Simulation summary

Co [P63/mmc], open step along [1-100] on the (0001) surface, unreconstructed, one layer high, from the vicinal (11-26) surface with terraces 3.7 Å wide, mean of two alternating steps, mean over the Co atoms with 8 neighbours within 2.92 Å | DFT-PBEsol | displacement Δz from the ideal bulk site along the outward normal of the vicinal surface: -0.07 Å | mean bond strain with respect to the bulk crystal: -1.7 % | occupied d-band center relative to the Fermi level: -2.03 eV | site-resolved magnetic moment: 1.74 Bohr magnetons
bare CoSi2(111), ending in a Si-Co-Si trilayer, surface Si atom (bonded to 3 Co and 3 Si, and to O of the adsorbate; 0.1 Å below the adsorbate-free surface's top heavy atom) beside reacted HCOOH (split into OH (on Si) and CHO (on Co and Si)), coverage 0.91 per nm² | PBEsol ΔSCF on r2SCAN+rVV10 geometries (remark: its lab check passed, but had no case like this; other products may be lower) | BE(Si 2p3/2) relative to the Fermi edge with single-line experimental calibration: 99.85 eV | binding energy offset of the silicon 2p3/2 photoemission peak from the substrate's own peak: 0.28 eV